Calculated properties

CsAsTeO6 (space group No. 149) was studied in r²SCAN+rVV10, where its density equals 4.84 g/cc, its decomposition energy (negative if stable) equals -34 meV per atom and its E_coh per atom equals 4.06 eV per atom.

Sc3AsSe3 (space group No. 221) was studied in r²SCAN, where its density equals 4.68 g/cc, its decomposition energy (negative if stable) equals 109 meV per atom and its E_coh per atom equals 4.97 eV per atom.

Within GGA-PBE, Gd3PdAl5 intermetallic (space group No. 189) is found to have a density of 6.20 g/cc, a decomposition energy (negative if stable) of 12 meV per atom, an E_coh per atom of 4.17 eV per atom and an electronic density of states at the Fermi level N(EF) of 0.37 per eV per atom.

Within r²SCAN, barium gold aluminum silicide (Ba2AuAlSi2) (space group No. 187) is found to have a density of 5.54 g/cc, a decomposition energy (negative if stable) of 40 meV per atom and an electronic density of states at the Fermi level N(EF) of 0.62 per eV per atom.

LaAuGa2 intermetallic (space group No. 63) was studied in r²SCAN+rVV10, where its density equals 9.07 g/cc, its decomposition energy (negative if stable) equals 11 meV per atom, its E_coh per atom equals 4.31 eV per atom and its electronic density of states at the Fermi level N(EF) equals 0.46 per eV per atom.

Within r²SCAN, ScFeC (space group P42/mmc) is found to have a density of 4.62 g/cc, a decomposition energy (negative if stable) of 110 meV per atom, an E_coh per atom of 5.73 eV per atom and an electronic density of states at the Fermi level N(EF) of 0.47 per eV per atom.

Within GGA-PBE, rhenium osmium boride (ReOsB4) (space group No. 51) is found to have a density of 12.75 g/cc, a decomposition energy (negative if stable) of -31 meV per atom, an E_coh per atom of 7.23 eV per atom and an electronic density of states at the Fermi level N(EF) of 0.14 per eV per atom.

Within r²SCAN, Mg2Ir3Ga intermetallic (space group No. 164) is found to have a density of 13.49 g/cc, an E_coh per atom of 5.06 eV per atom and an electronic density of states at the Fermi level N(EF) of 0.35 per eV per atom.

yttrium vanadium boride (YVB4) (space group No. 65) was studied in r²SCAN, where its density equals 5.07 g/cc, its decomposition energy (negative if stable) equals -15 meV per atom, its E_coh per atom equals 6.36 eV per atom and its electronic density of states at the Fermi level N(EF) equals 0.18 per eV per atom.

Within r²SCAN, LuGdO2Te (space group No. 64) is found to have a density of 8.61 g/cc, a decomposition energy (negative if stable) of 3 meV per atom and an E_coh per atom of 6.43 eV per atom.

Within r²SCAN, Be6Nb2VN9 (space group Cm) is found to have a density of 4.18 g/cc, a decomposition energy (negative if stable) of 63 meV per atom and an E_coh per atom of 5.72 eV per atom.

Within r²SCAN+rVV10, barium mercury bromide (BaHgBr2) (space group No. 225) is found to have a density of 6.61 g/cc, a decomposition energy (negative if stable) of 135 meV per atom and an E_coh per atom of 3.27 eV per atom.

Pb6As2S11 (space group P-3) was studied in r²SCAN+rVV10, where its density equals 5.23 g/cc, its decomposition energy (negative if stable) equals 154 meV per atom and its E_coh per atom equals 3.41 eV per atom.

Within r²SCAN+rVV10, thallium silver cobalt fluoride (Tl2AgCoF6) (space group No. 225) is found to have a density of 7.73 g/cc, a decomposition energy (negative if stable) of -23 meV per atom and an E_coh per atom of 3.78 eV per atom.

rubidium lutetium magnesium selenide (RbLuMgSe3) (space group No. 63) was studied in r²SCAN+rVV10, where its density equals 5.08 g/cc and its E_coh per atom equals 4.32 eV per atom.

lithium strontium thorium oxide (Li2SrThO4) (space group No. 26) was studied in r²SCAN, where its density equals 5.69 g/cc, its decomposition energy (negative if stable) equals 66 meV per atom and its E_coh per atom equals 5.78 eV per atom.